Simulation summary

formula, symmetry, theory, remark, result
Na2TlPbCl6, R3, r2SCAN+rVV10, -, net magnetic moment μ 0.00 μ_B/atom
Ge2 Ir1 Zr6, "P-62m, No. 189", DFT-r2SCAN, -, elastic stiffness C11 203 GPa; elastic stiffness C12 85.8 GPa; elastic stiffness C13 105 GPa; elastic stiffness C33 162 GPa; elastic stiffness C44 71.9 GPa
As4 Hf2 Ni4 Zr1, "Pm, No. 6", DFT-r2SCAN, -, elastic stiffness C11 224 GPa; elastic stiffness C12 99.6 GPa; elastic stiffness C13 100 GPa; elastic stiffness C22 234 GPa; elastic stiffness C23 113 GPa; elastic stiffness C33 260 GPa
Al2 Hf1 Pt4 Zr1, "P-6m2, No. 187", DFT-r2SCAN, "metallic, and in good metals electrons carry most of the heat", B/G ratio 2.58; speed of longitudinal sound waves 4.70 km s⁻¹; shear-wave speed cs 2.38 km s⁻¹; average acoustic velocity 2.66 km s⁻¹; Debye temperature TD 308 K; minimum phonon thermal conductivity 0.79 W/(m·K)